r²SCAN on HSE06 geometries run on 4H-SiC, Be_Si-Sc_Si complex, 4H polytype, charge 0, spin 1/2, on the quasi-cubic site of Si and the quasi-cubic site of Si, about C1 symmetry, nucleus: Sc with 5 C at 2.12 to 2.91 Å, part of the defect, 3.79 Å from the atom with the most spin (remark: not checked against measurements; the sign means little, as η is near 1) finished: ⁴⁵Sc quadrupolar coupling constant C_Q = -6.38 MHz
PBEsol on HSE06 geometries run on HfO2 [Pca21], Mg on Hf's site next to Sc on Hf's site, charge 0, spin 1/2, about C1 symmetry, nucleus: Sc with 6 O at 2.02 to 2.26 Å, part of the defect, 4.17 Å from the atom with the most spin (remark: not checked against measurements; a lower, rearranged state exists; the electron may be partly the host's own; the sign means little, as η is near 1) finished: ⁴⁵Sc quadrupolar coupling constant C_Q = -17.7 MHz